formula	symmetry	method	length of lattice vector a [Å]	c [Å]	density [g/cm³]	mean nearest-neighbour (NN) spacing [Å]	smallest interatomic separation [Å]
Ta4WRu	P4/mmm	r2SCAN meta-GGA	3.203	9.833	16.61	2.767	2.760